First-principles data

| Crystal | Space group | Method | Density of states at the Fermi level [per eV per atom] |
|---|---|---|---|
| Ni$_{23}$B$_{6}$ | Fm$\bar{3}$m, No. 225 | DFT-r2SCAN | 0.74 |